Calculated properties

Calculations on the fourth transition state in the aqueous cleavage of the Si-Si bond of SiHF-Si on an edge of a ten-atom cage cut from silicon and capped with H, as on a (100) face (a cluster model of silicon) by F⁻ with NH4⁺ (3 further explicit waters, etchant at 1 mol/L, its parts already together, associative path; at this point: H transfer) with ωB97M-V/SMD//B3LYP-D4 yield an intrinsic atomic orbital charge on the central Si of 1.33 e and an intrinsic atomic orbital charge on the leaving Si of -0.22 e.
With ωB97M-V/SMD//B3LYP-D4, we obtain for the fourth transition state in the aqueous cleavage of the Si-Ge bond of SiH₂(GeH₃)-GeH₃ (a cluster model of SiGe) by HF₂⁻ (6 further explicit waters, etchant at 1 mol/L, associative path; at this point: H transfer) an intrinsic atomic orbital charge on the central Si of 0.98 e and an intrinsic atomic orbital charge on the leaving Ge of -0.17 e.